Simulation summary

Task: estimate the transition-state theory on r2SCAN+rVV10 result for the reaction N-H* + HfCl4 → N-HfCl3* + HCl on amorphous Si₃N₄ with F and NH surface densities of 4.3 and 4.3 nm⁻², respectively (supercell area 1.16 nm², p_gas = 10 Pa) (remark: this method missed its lab check on sticking probabilities; its edge-sharing tetrahedra may be unusually reactive; one patch of a glass that a learned potential made; the slab has a lower form; with estimated vibrations).
Answer: Arrhenius activation energy of the reaction from the adsorbed state at 250 °C 1.09 eV, base-10 logarithm of the Arrhenius A factor for reaction from the adsorbed precursor state in s⁻¹ at 250 °C 13.1, log10[k(250 °C)/s⁻¹] for the adsorbed precursor state reacting 2.6, base-10 logarithm of the reverse rate coefficient in s⁻¹ at 250 °C 10.7 and log10 of the probability of reaction per gas-surface collision at 250 °C -5.9

Q: What does ωB97X-D3(BJ) give for gaseous BMe2(NH2)⁺ (doublet, cation of: aminodimethylborane)?
A: The distance between the central B atom and a coordinating C atom is 1.568 Å, the B–N separation is 1.471 Å, the C-B-C bond angle is 125 ° and the angle C-B-N is 118 °.

Task: estimate the HSE06 result for platinum at the aluminum position (Pt(Al)) in 2H-AlN (net charge -3, off-centre Pt in the optimised geometry).
Answer: d(Pt–N) for the 3rd–4th closest N atoms among the neighbours of Pt and of its original site 2.47 Å and radial force constant for the 3rd to 4th shortest Pt–N contacts (counting N atoms neighbouring Pt or its unrelaxed site) 1.8 eV/Å²

Task: estimate the PBE0-D3(BJ)/SMD//B3LYP-D4 result for Si–C bond cleavage in the SiC or SiCO cluster model Si(OH)₃-C(SiH₃)₃ by HF in aqueous solution (3 added explicit waters, c(etchant) = 1 mol/L, along the associative path) (remark: this method missed its lab check; the change with temperature is unreliable; rough, as its top isn't a saddle).
Answer: log10 of the pseudo-first-order Eyring rate constant per bond in s⁻¹ at 80 °C and 1 mol/L etchant -3.7

Q: What does LAK on r2SCAN geometries give for hexagonal SiC (4H, P6₃mc) with 3.0×10²¹ B atoms/cm³ occupying 6.25% of the C positions (periodically repeated neutral dopants, k site coordinated by 4 Si, r2SCAN lattice constants of the pristine host, site symmetry 3m, no SOC) (remark: not checked against measurements; another form is close in energy, and other methods may prefer it; its carriers are neither clearly free nor bound; the valence band edge is ill-defined)?
A: The calculated mean height above the valence band edge of the majority-spin impurity band in the forbidden gap is 0.08 eV, the calculated lower edge of the majority-spin in-gap impurity band relative to the VBM is -0.32 eV, the calculated energy from the top of the valence band to the top of the majority-spin impurity band within the bandgap is 0.61 eV, the occupancy of the majority-spin in-gap impurity band is 78 %, the fraction of the majority-spin in-gap impurity band localized on B is 25 % and the fraction of the majority-spin in-gap impurity band localized on the nearest neighbors of B is 26 %.

Q: What does r2SCAN give for interstitial F in a metal/insulator/metal stack of amorphous SiO₂ between Mo(110) electrodes, with 1.8 more O per nm² (separation of 1.7 Å from the electrode's top atomic plane facing interface 1, areal concentration 8.9×10¹³ cm⁻²) (remark: one site in one model; includes a wider rearrangement of the stack; not checked against measurements)?
A: The formation energy with the electron reservoir at the electrode Fermi level and F₂ molecules as the atomic reservoir is -4.32 eV.

Task: estimate the HSE06 result for gallium at the hafnium position (Ga(Hf)) in monoclinic ordered Hf₀.₅Zr₀.₅O₂ in Pc, monoclinic (polar orthorhombic phase, Hf and Zr in alternate (001) planes, charge -2, spin 1/2, about C1 symmetry, nucleus: O with 1 Hf at 2.01 Å, 1 Zr at 2.10 Å and 1 Ga at 2.12 Å, 2.12 Å from the atom with the most spin) (remark: this charge is never the stable one).
Answer: isotropic hyperfine interaction with the oxygen-17 nucleus -57.8 MHz, ¹⁷O axial hyperfine parameter b with A∥ = a + 2b -5.96 MHz, electric quadrupole interaction constant eQV_zz/h of O-17 2.02 MHz, quadrupolar asymmetry parameter ηQ 0.76, N↑ − N↓ in the atom's Voronoi cell 0.048 electrons and spin-up minus spin-down s occupation in the atom's PAW sphere 0.006 electrons

Task: estimate the scalar-relativistic r2SCAN result for an isolated neutral He–Sc atom pair (lowest-energy electronic solution found, vs. two non-interacting atoms) (remark: not checked against measurements).
Answer: potential energy of interaction with the atoms 0.05 Å apart 8561.0 eV, potential energy of interaction with the atoms 0.07 Å apart 5457.0 eV, potential energy of interaction with the atoms 0.1 Å apart 3251.2 eV, potential energy of interaction with the atoms 0.125 Å apart 2301.9 eV, potential energy of interaction with the atoms 0.15 Å apart 1717.3 eV and potential energy of interaction with the atoms 0.2 Å apart 1057.0 eV

Q: What does scalar-relativistic Hartree-Fock give for an isolated pair of neutral Cl and Ru atoms (lowest electronic state found, head-on collision, by centre-of-mass energy) (remark: not checked against measurements)?
A: The turning-point distance for a collision energy of 1000 eV is 0.554 Å and the turning-point distance for a collision energy of 3000 eV is 0.3794 Å.

Q: What does PBE0-D3(BJ)/SMD//B3LYP-D4 with 12 explicit outer waters give for the reaction [MoO₂(OH)₂(H₂O)] + H₃PO₄ ⇌ [MoO₂(H₂PO₄)(OH)(H₂O)₂] in aqueous solution (ligand, in any protonation state: phosphate) (remark: not checked against measurements, and ωB97M-V/SMD's mean absolute error on binding constants is 1.8 log units)?
A: The common logarithm of the reaction equilibrium constant at 25 °C is 0.1.

Q: What does rev-vdW-DF2 give for the reaction Ti(N(CH3)2)2Cl* + Al(CH3)3Cl* → Ti(N(CH3)2)2(CH3)Cl* + Al(CH3)2Cl* on Al-terminated Al3Ti(110) (remark: this method puts whole depositions too far uphill; an adsorbate has partly split)?
A: The ΔE_rxn (species adsorbed separately) is -0.22 eV.

Q: What does rev-vdW-DF2 give for the elementary step CH₂NH₂* + * → CH₂* + NH₂* on Mo(321) (remark: this method missed its lab check)?
A: The reaction barrier measured from the adsorbed reactant is 0.73 eV.

Task: estimate the PBEsol result for H at the Ir(111)/TiN(001) coincidence interface (solute coverage 1 atom per 1.02 nm², 16:11 coincidence cell, 4.3° rotation, TiN strained 3.6% and 0.3%) (remark: not checked against measurements; an idealized interface, with no sites tried inside the TiN).
Answer: min E_seg vs. interstitial solute in bulk Ir (E_seg < 0: segregation favored) -0.75 eV

Task: estimate the ωB97M-V//ωB97X-D3(BJ) result for cleavage of free WSCl⁺ into WCl and S with the charge retained on the S fragment (remark: not checked against measurements).
Answer: reaction energy for dissociation at 0 K 7.55 eV

Task: estimate the ωB97M-V//r2SCAN+rVV10 result for the reaction O-H* + Ru(tmm)(CO)3 → O-Ru(CO)3(tmm·H)* (Ru(tmm)(CO)3 = tricarbonyl(trimethylenemethane)ruthenium) at a full inhibitor layer of acetic acid (bound by AcOH + OH* → C2H3O2* + H2O; 5.4 per nm²), less one molecule per cell, on amorphous Al2O3 with 7.2 OH per nm² (1.11 nm² cell) (remark: not checked against measurements; one patch of a glass that a learned potential made; the reference layer relaxed to a lower form; the slab has a lower form).
Answer: ETS − E(separated reactants) 1.18 eV, activation barrier from the adsorbed state 1.82 eV, change in transition-state energy on inhibition, inhibited minus uninhibited, most favourable site on each surface 0.53 eV and ΔEr for forming the adsorbed products from the non-interacting reactants 0.56 eV

Q: What does HSE06 give for the Se_W defect in freestanding single-layer 2H-WSe₂ at +2% biaxial strain (remark: such values missed their lab check)?
A: The (+/0) CTL above the VBM is 0.20 eV, the (+/0) CTL below the CBM is 1.59 eV, the ε(+1/0) − E_vac is -5.36 eV, the (0/-) CTL above the VBM is 1.33 eV, the (0/-) CTL below the CBM is 0.46 eV and the ε(0/-1) − E_vac is -4.23 eV.

Q: What does r2SCAN+rVV10 give for ZB AlN containing 12.5% magnesium and 12.5% hafnium (cation basis) (fully relaxed, single Al₃₆Mg₆Hf₆N₄₈ SQS)?
A: The V/N_cation is 22.42 Å³.

Q: What does LAK on r2SCAN geometries give for a Ga atom (bonded to 4 O; 3.98 Å from the defect) at an O vacancy holding one H (charge +1; as H on metal; the missing O was bonded to 2 In and 1 Ga; nearest metals Ga at 1.9 Å, In at 2.1 Å, In at 2.7 Å, In at 3.5 Å and In at 3.6 Å) in amorphous form of InGaZnO₄ (remark: such values missed their lab check; a learned potential made the glass)?
A: The ⁷¹Ga quadrupole coupling constant (C_Q) is -11.6 MHz.

Task: estimate the r2SCAN result for the complex formed by nitrogen on a lattice site and carbon on a lattice site (N(Ge)–C(Ge)) in α-Ge (expt. lattice, Q = -1).
Answer: 3-atom average of the Ge net atomic charge (Bader) at 2.8 Å from the defect center 0.51 e, 3-atom average of the Ge net atomic charge (Bader) at 2.9 Å from the defect center 0.45 e, 2-atom average of the Ge net atomic charge (Bader) at 4.0 Å from the defect center -0.01 e, 3-atom average of the Ge net atomic charge (Bader) at 5.0 Å from the defect center -0.02 e, 3-atom average of the Ge net atomic charge (Bader) at 5.1 Å from the defect center -0.01 e and 2-atom average of the Ge net atomic charge (Bader) at 5.9 Å from the defect center -0.01 e

Task: estimate the r2SCAN on HSE06 geometries result for the complex formed by silicon at the hafnium position and nitrogen at the oxygen position (Si(Hf)–N(O)) in monoclinic HfO₂ in P2₁/c, monoclinic (charge +2, spin 1/2, on the O site with 3 Hf at a mean 2.08 Å, about C1 symmetry, nucleus: O with 1 Si at 1.71 Å and 2 Hf at 2.15 to 2.19 Å, 2.38 Å from the atom with the most spin).
Answer: electric quadrupole interaction constant eQV_zz/h of O-17 -3.63 MHz and N↑ − N↓ in the atom's Voronoi cell 0.043 electrons

Q: What does RPBE ΔSCF on r2SCAN+rVV10 geometries give for a surface Ta atom (bonded to 5 N, and to Cl of the adsorbate; 0.5 Å below the adsorbate-free surface's top heavy atom) beside reacted SiMe3Cl (split into C3H9Si (on Ta) and Cl (on Ta)) on distorted form of the adsorbate-free c-TaN(100) surface (at a coverage of 0.65/nm²) (remark: its lab check passed, but had no case like this; the thin slab distorts; the surface is metastable, as it has a lower form; the slab is probably too thin, so it may be 0.4 eV off; its calibration, in a metal, may not carry over; other products may be lower)?
A: The EB(Ta 4f7/2) (EF = 0, calibrated to one experimental line) is 23.89 eV.

Task: estimate the ωB97M-V/SMD//B3LYP-D4 with 12 explicit outer waters result for [Zn(C₂H₄O₇P₂)(H₂O)₄]²⁻ in aqueous solution (octahedral, singlet, ligand bound by 2 phosphoryl O, protonated at alcohol O; ligand, in any protonation state: 1-hydroxyethane-1,1-diphosphonate).
Answer: net IAO charge on the outer-sphere waters -0.53 e

Q: What does optB88-vdW//r2SCAN+rVV10 give for the reaction Ta(NMe2)5 → Ta(NMe2)4* + NMe2* (Ta(NMe2)5 = pentakis(dimethylamido)tantalum) at a full inhibitor layer of acetylacetone (enol) (bound by Hacac → C5H7O2* + ½ H2; 2.5 per nm²) on Ru(0001) (clean surface) (1.57 nm² periodic slab model) (remark: not checked against measurements; from a constrained structure, not a true saddle; the inhibitors move aside, over an unknown barrier)?
A: The ETS − E(separated reactants) is 1.48 eV, the activation barrier from the adsorbed state is 2.77 eV and the change in transition-state energy on inhibition, inhibited minus uninhibited, most favourable site on each surface is 3.02 eV.

Q: What does r2SCAN with HSE06 band edges give for oxygen at the nitrogen position (O(N)) in monoclinic Al₃YN₄ in Cm, monoclinic (ordered alloy, 2a site coordinated by 2 Al and 2 Y at an average distance of 1.99 Å) (remark: a lower state may be missing; a further charge may be stable; this method missed its lab check)?
A: The most positive stable charge is 1 e.

Q: What does r2SCAN give for the bcc Ta(110) / C54 TiSi2(001) junction (bottom → top, 10:4 surface cells, max. strain 0.9%, θ = 4° between close-packed rows of successive crystals, axes a < b < c) (remark: this method missed its lab check; an idealized interface; it has moments that may be an artifact)?
A: The Ta/TiSi₂ work of adhesion, Ta lower and TiSi₂ upper is 4.23 J m⁻².

Task: estimate the r2SCAN+rVV10 result for a wurtzite Al₀.₆₇Sc₀.₃₃N(0001) thin-film capacitor with its top and bottom Al(111) electrodes shorted together (8 cation planes thick, ordered alloy with zigzag chains of the rarer cation, fcc Al strained to fit the film, abrupt single-domain model, with 1/3 O added for each outermost cation at its top interface, polarized toward the top interface, planes counted from the interface that the polarization points away from) (remark: not checked against measurements; an electrode reconstructed).
Answer: polar cation–anion off-centring along the film normal in cation layer 1 0.48 Å, polar cation–anion off-centring along the film normal in cation layer 2 0.50 Å, polar cation–anion off-centring along the film normal in cation layer 3 0.51 Å, polar cation–anion off-centring along the film normal in cation layer 4 0.50 Å, polar cation–anion off-centring along the film normal in cation layer 5 0.50 Å and polar cation–anion off-centring along the film normal in cation layer 6 0.50 Å

Q: What does HSE06-D3(BJ)//r2SCAN+rVV10 with a ωB97M-V cluster correction give for the etch step (*O)3SiH + HF(g) → (*O)2SiHF + *OH (HF breaking the Si-O back bond) on low-cristobalite SiO₂(101) carrying 4.9 single silanol (≡Si–OH) sites per nm² (lateral cell size: 1.63 nm²) (remark: r2SCAN+rVV10 missed its lab check on barriers)?
A: The activation energy from the adsorbed state is 1.53 eV, the relative TS energy (separated reactants = 0) is 0.89 eV and the reverse barrier is 0.84 eV.

Task: estimate the rev-vdW-DF2 result for AlCp adsorbed on Al/Rh-terminated RhAl(110).
Answer: change in zero-point energy upon adsorption 0.05 eV, Bader charge on the adsorbate (net) 1.00 e, adsorption-induced work function shift Δφ for a surface area of 1.01 nm² per adsorbate -0.80 eV and highest harmonic wavenumber of the adsorbate 3158 1/cm

Task: estimate the HSE06 result for a Si atom (bonded to 1 O at 1.68 Å and 3 Si at 2.33 to 2.40 Å; 2.0 Å into the Si from the interface) in a stack of SiO2 on Si(001) under 1.5% biaxial tension (remark: one small model of the interface).
Answer: IAO-derived net atomic charge q(Si) in the ground state 0.47 e

Q: What does r2SCAN+rVV10 give for a zero-bias MIM junction of FE ZrO₂(001) (Pca2_1) with Mo(110) on both sides (6 cation planes thick, bcc Mo strained to fit the film, abrupt single-domain model, polarization counted from cubic fluorite, at the interface that the polarization points toward) (remark: not checked against measurements; the film reconstructed here)?
A: The interfacial separation (outermost film cations to first electrode plane) is 2.57 Å, the electrode rumpling (first atomic layer) is 0.32 Å, the electrode Bader charge (half nearest the interface) is 0.43 e/nm², the mean Bader charge q_Bader of the film's outermost O is -1.26 e and the largest outward offset of the film's O from its terminal cation layer is 1.13 Å.

Task: estimate the RPBE//rev-vdW-DF2 result for the reaction TiCp(NH)Cl2* → TiCpCl2* + NH* on N/Ti-terminated TiN(100) (remark: a lower path, on which other bonds change too, may exist; a much lower path may exist).
Answer: reaction barrier measured from the adsorbed reactant 2.66 eV

Q: What does harmonic transition-state theory on optB88-vdW//rev-vdW-DF2 give for CH₂CCCHCHCH* → CH₂CCCHCHC* + H* on Rh(211) (remark: the same calculation in rev-vdW-DF2 missed its lab check on barriers)?
A: The log10 of the forward rate coefficient in s⁻¹ at 200 °C is 8.7, the log10 of the forward rate coefficient in s⁻¹ at 300 °C is 9.5, the log10 of the forward rate coefficient in s⁻¹ at 400 °C is 10.1 and the log₁₀(k_−1/s⁻¹), reverse step, per site with θ = 1 for each reacting adsorbate, T = 300 °C is 6.5.